* Pt2SeS3 in R-3m: r²SCAN, of the electrons alone, at long wavelengths birefringence 1.189, refractive index 3.476